{"compound": "Ta₂Ni₃S₈", "space_group": "Pbam", "system": "Ti_Ta", "method": "r2SCAN with HSE06 band edges", "trap level E_t − E_v (-1/0) [eV]": 0.21, "trap depth E_c − E_t (-1/0) [eV]": 0.88}
{"compound": "LaMo2SbO9", "space_group": "C2/c", "system": "(10-1) surface, ending in Sb over half a plane of O, O, O, Mo, half a plane of O and MoO, from the bulk band edges", "method": "r²SCAN", "EA [eV]": 3.4}
{"compound": "KNaFeSi₄O₁₀", "space_group": "P-1", "system": "(001) slab, O termination above O and NaFe", "method": "r2SCAN+U", "mean in-plane tensile surface stress [N/m]": -0.8}
{"compound": "Bi(HSeO₃)(SeO₃)", "space_group": "Cc", "system": "Hᵢ, growth conditions giving the lowest defect formation energy", "method": "r2SCAN+rVV10 with HSE06 band edges", "E_form (E_F at midgap) [eV]": 0.84}